Q: What does DFT-HSE06 give for Zn_Hf defect near the interface between amorphous HfO2 and the amorphous InGaZn4O7 beneath it (at a depth of 2.5 Å in amorphous HfO2 from interface 1, 7-fold coordinated by O) (remark: one site in one model; this method missed its lab check)?
A: The A_iso(17O) of the atom with the highest spin population, q = -1 is -43.9 MHz.